r2SCAN+rVV10 run on BaBr₆PbSr (P3̄1c) finished: magnitude of CQ(Sr) = 5.88 MHz, highest-frequency Sr NQR line = 0.980 MHz, principal component of the electric field gradient at the lead site = 2.13 ×10²¹ V/m², Pb-site field-gradient asymmetry parameter = 0.00, principal component of the electric field gradient at the bromine site = -10.0 ×10²¹ V/m², Br-site field-gradient asymmetry parameter = 1
r2SCAN meta-GGA run on B₄BaPt₄ (I4/m) finished: imaginary dielectric function ε2 (interband only) at 3 eV = 13, imaginary dielectric function ε2 (interband only) at 5 eV = 6.2